Q: What does r2SCAN+SOC give for I substituting for Te in Pt3Bi4Te2 (P31m) (1 in 6)?
A: The DOS near EF (about ±0.4 eV) is 0.396 states/eV per atom.